DFT results

We ran GGA-PBEsol on substitutional Sn at the Ir site of the Σ5 (310)[001] symmetric tilt grain boundary in CsCl-type IrAl (one solute atom per 0.85 nm²) (remark: not checked against measurements) and found that its impurity segregation energy at the most favourable site with respect to a substitutional lattice site in bulk IrAl (negative = exothermic) is -2.74 eV.
When substitutional P on Al sites at the IrAl(110)/TaN(0001) interface (WC-type TaN, Ta-terminated) (substituting on the most compressed Al site, one solute atom per 1.14 nm², matched at 9:16 surface cells, rotated by 5.9°, TaN strained by -0.4% and -4.2%) is calculated with r²SCAN (remark: not checked against measurements; an idealized interface, with no sites tried inside the TaN), the E_seg relative to a substitutional site in bulk IrAl (negative if bound) is -0.86 eV.